Simulation summary

We ran DFT-r2SCAN on RhEuO3 (#62) and found that its occupation n_5d per Eu atom is 1.1, its centre of gravity of the occupied Eu 5d states with respect to the top of the valence band is -4.36 eV, its occupation n_4f per Eu atom is 6.3, its centre of gravity of the occupied Eu 4f states with respect to the top of the valence band is -1.08 eV, its occupation n_4d per Rh atom is 7.2 and its centre of gravity of the occupied Rh 4d states with respect to the top of the valence band is -2.90 eV.
When Pt6Fe2B (#225) is calculated with DFT-r2SCAN, the occupation n_3d per Fe atom is 6.3, the occupied Fe 3d band centre relative to EF is -4.16 eV, the occupation n_5d per Pt atom is 9.0, the occupied Pt 5d band centre relative to EF is -3.82 eV, the occupation n_2p per B atom is 2.6 and the occupied B 2p band centre relative to EF is -6.37 eV.
We ran r2SCAN+rVV10 on BaCuCmTe3 (#63) and found that its occupation n_5p per Ba atom is 6.0, its centre of gravity of the occupied Ba 5p states with respect to the top of the valence band is -13.63 eV, its occupation n_3d per Cu atom is 9.8, its centre of gravity of the occupied Cu 3d states with respect to the top of the valence band is -2.11 eV, its number of electrons in occupied 6d states per curium atom is 2.1 and its number of electrons in occupied 5f states per curium atom is 7.2.
When C7H13InO2 (P-1) is calculated with r2SCAN+rVV10, the occupation n_2p per C atom is 3.0, the centre of gravity of the occupied C 2p states with respect to the top of the valence band is -4.29 eV, the occupation n_2p per O atom is 4.6 and the centre of gravity of the occupied O 2p states with respect to the top of the valence band is -3.79 eV.
When BaAl2Si2O8 (C2/c) is calculated with DFT-r2SCAN, the occupation n_5p per Ba atom is 5.9, the centre of gravity of the occupied Ba 5p states with respect to the top of the valence band is -10.17 eV, the occupation n_3p per Al atom is 0.7, the centre of gravity of the occupied Al 3p states with respect to the top of the valence band is -3.32 eV, the occupation n_3p per Si atom is 0.9 and the centre of gravity of the occupied Si 3p states with respect to the top of the valence band is -3.77 eV.
We ran DFT-r2SCAN on MoFePt6 (P4/mmm) and found that its occupation n_4d per Mo atom is 5.1, its occupied Mo 4d band centre relative to EF is -3.52 eV, its occupation n_3d per Fe atom is 6.4, its occupied Fe 3d band centre relative to EF is -4.09 eV, its occupation n_5d per Pt atom is 8.9 and its occupied Pt 5d band centre relative to EF is -3.96 eV.
When Y2MgSnN (P4/mmm) is calculated with DFT-r2SCAN, the occupation n_4d per Y atom is 2.0, the occupied Y 4d band centre relative to EF is -3.07 eV, the occupation n_5s per Sn atom is 1.4, the occupied Sn 5s band centre relative to EF is -8.27 eV, the occupation n_5p per Sn atom is 3.4 and the occupied Sn 5p band centre relative to EF is -2.80 eV.
When PaOsSn (P-62m) is calculated with DFT-r2SCAN, the occupation n_5s per Sn atom is 1.2, the occupied Sn 5s band centre relative to EF is -8.33 eV, the occupation n_5p per Sn atom is 2.5 and the occupied Sn 5p band centre relative to EF is -3.57 eV.
We ran DFT-r2SCAN on CuGaCrSe4 (P4122) and found that its occupation n_3d per Cu atom is 9.6, its occupied Cu 3d band centre relative to EF is -2.21 eV, its occupation n_4s per Ga atom is 1.1, its occupied Ga 4s band centre relative to EF is -6.79 eV, its occupation n_4p per Ga atom is 1.8 and its occupation n_3d per Cr atom is 4.8.
When Bi2ThO4Se (P4/mmm) is calculated with DFT-r2SCAN, the occupation n_5f per Th atom is 0.6, the centre of gravity of the occupied Th 5f states with respect to the top of the valence band is -3.05 eV, the occupation n_2p per O atom is 4.8, the centre of gravity of the occupied O 2p states with respect to the top of the valence band is -3.52 eV, the occupation n_4p per Se atom is 4.8 and the centre of gravity of the occupied Se 4p states with respect to the top of the valence band is -1.18 eV.
We ran DFT-r2SCAN on Ba2H2BrCl (#99) and found that its occupation n_5p per Ba atom is 6.0, its centre of gravity of the occupied Ba 5p states with respect to the top of the valence band is -11.43 eV, its occupation n_1s per H atom is 1.7, its centre of gravity of the occupied H 1s states with respect to the top of the valence band is -0.47 eV, its occupation n_4p per Br atom is 5.8 and its centre of gravity of the occupied Br 4p states with respect to the top of the valence band is -2.21 eV.
When AlCo2ScY (#44) is calculated with DFT-r2SCAN, the occupation n_4d per Y atom is 2.3, the occupied Y 4d band centre relative to EF is -2.22 eV, the occupation n_3d per Sc atom is 1.8, the occupied Sc 3d band centre relative to EF is -1.76 eV, the occupation n_3d per Co atom is 7.9 and the occupied Co 3d band centre relative to EF is -1.92 eV.
When Th2Zn17-type Fe17Y2 is calculated with DFT-r2SCAN, the occupation n_4d per Y atom is 2.3, the occupied Y 4d band centre relative to EF is -2.18 eV, the occupation n_3d per Fe atom is 6.8 and the occupied Fe 3d band centre relative to EF is -2.44 eV.
When RhSrSi2 (#166) is calculated with DFT-r2SCAN, the occupation n_4d per Rh atom is 8.5, the occupied Rh 4d band centre relative to EF is -3.11 eV, the occupation n_3p per Si atom is 3.0 and the occupied Si 3p band centre relative to EF is -3.24 eV.
We ran DFT-r2SCAN on InScLa2 (#123) and found that its occupation n_5s per In atom is 1.2, its occupied In 5s band centre relative to EF is -5.31 eV, its occupation n_5p per In atom is 2.4 and its occupied In 5p band centre relative to EF is -1.36 eV.
We ran DFT-r2SCAN on MgPtAl (Pnma) and found that its occupation n_5d per Pt atom is 9.2, its occupied Pt 5d band centre relative to EF is -3.99 eV, its occupation n_3p per Al atom is 2.5 and its occupied Al 3p band centre relative to EF is -3.82 eV.
We ran r2SCAN+rVV10 on C8H8Br2CdN2S2 (P-1) and found that its occupation n_2p per N atom is 3.6, its centre of gravity of the occupied N 2p states with respect to the top of the valence band is -4.56 eV, its occupation n_1s per H atom is 0.6, its centre of gravity of the occupied H 1s states with respect to the top of the valence band is -5.56 eV, its occupation n_4d per Cd atom is 10 and its centre of gravity of the occupied Cd 4d states with respect to the top of the valence band is -7.18 eV.
We ran DFT-r2SCAN on Mn3MoW2B4 (#38) and found that its occupation n_2p per B atom is 2.6 and its occupied B 2p band centre relative to EF is -4.81 eV.
When Bi2PtCs5 (#166) is calculated with r2SCAN+rVV10, the occupation n_6p per Bi atom is 4.4 and the occupied Bi 6p band centre relative to EF is -1.25 eV.
We ran DFT-r2SCAN on Eu2MnH6 (Fm-3m) and found that its occupation n_5d per Eu atom is 1.5, its centre of gravity of the occupied Eu 5d states with respect to the top of the valence band is -4.25 eV, its occupation n_4f per Eu atom is 6.8, its centre of gravity of the occupied Eu 4f states with respect to the top of the valence band is -0.18 eV, its occupation n_3d per Mn atom is 6.0 and its centre of gravity of the occupied Mn 3d states with respect to the top of the valence band is -1.85 eV.
We ran DFT-r2SCAN on NaGa(SeO3)2 (Pnma) and found that its occupation n_2p per O atom is 4.9 and its centre of gravity of the occupied O 2p states with respect to the top of the valence band is -2.69 eV.
We ran r2SCAN+U+rVV10 on VCuRbCl6 (#5) and found that its occupation n_4p per Rb atom is 6.0, its centre of gravity of the occupied Rb 4p states with respect to the top of the valence band is -9.47 eV, its occupation n_3d per Cu atom is 9.4, its centre of gravity of the occupied Cu 3d states with respect to the top of the valence band is -2.21 eV, its occupation n_3d per V atom is 3.4 and its centre of gravity of the occupied V 3d states with respect to the top of the valence band is -1.89 eV.
We ran DFT-r2SCAN on Sc2Pt12Ge7 (P-6) and found that its occupation n_4p per Ge atom is 2.9 and its occupied Ge 4p band centre relative to EF is -4.91 eV.
When In6TiZr5 (#71) is calculated with DFT-r2SCAN, the occupation n_5p per In atom is 2.3 and the occupied In 5p band centre relative to EF is -2.84 eV.
When InCu2Y2 (#127) is calculated with DFT-r2SCAN, the occupation n_5p per In atom is 2.6 and the occupied In 5p band centre relative to EF is -2.09 eV.
When MnCu3 (I4/mmm) is calculated with DFT-r2SCAN, the occupation n_3d per Mn atom is 5.6, the occupied Mn 3d band centre relative to EF is -3.33 eV, the occupation n_3d per Cu atom is 9.8 and the occupied Cu 3d band centre relative to EF is -3.29 eV.
When Ca2P2O7 (C2/m) is calculated with DFT-r2SCAN, the occupation n_3p per P atom is 1.1, the centre of gravity of the occupied P 3p states with respect to the top of the valence band is -5.07 eV, the occupation n_2p per O atom is 5.1 and the centre of gravity of the occupied O 2p states with respect to the top of the valence band is -2.58 eV.
When Al2Au2Pd3 (#12) is calculated with DFT-r2SCAN, the occupation n_4d per Pd atom is 9.4, the occupied Pd 4d band centre relative to EF is -3.06 eV, the occupation n_5d per Au atom is 9.6, the occupied Au 5d band centre relative to EF is -5.09 eV, the occupation n_3p per Al atom is 2.2 and the occupied Al 3p band centre relative to EF is -4.15 eV.
When Cu3BaNa4F12 (#204) is calculated with r2SCAN+U, the occupation n_5p per Ba atom is 5.9, the centre of gravity of the occupied Ba 5p states with respect to the top of the valence band is -9.79 eV, the occupation n_3d per Cu atom is 9.1, the centre of gravity of the occupied Cu 3d states with respect to the top of the valence band is -2.37 eV, the occupation n_2p per F atom is 5.8 and the centre of gravity of the occupied F 2p states with respect to the top of the valence band is -2.04 eV.
We ran DFT-r2SCAN on SnZr5Si2 (#140) and found that its occupation n_3p per Si atom is 2.9 and its occupied Si 3p band centre relative to EF is -2.86 eV.
When PtHf2P (#11) is calculated with DFT-r2SCAN, the occupation n_5d per Hf atom is 3.1, the occupied Hf 5d band centre relative to EF is -2.83 eV, the occupation n_5d per Pt atom is 8.7, the occupied Pt 5d band centre relative to EF is -4.45 eV, the occupation n_3p per P atom is 3.8 and the occupied P 3p band centre relative to EF is -4.60 eV.
We ran DFT-r2SCAN on TiLaGe3 (#194) and found that its occupation n_5d per La atom is 2.1, its occupied La 5d band centre relative to EF is -3.30 eV, its occupation n_4f per La atom is 0.2, its occupied La 4f band centre relative to EF is -1.62 eV, its occupation n_3d per Ti atom is 3.0 and its occupied Ti 3d band centre relative to EF is -1.82 eV.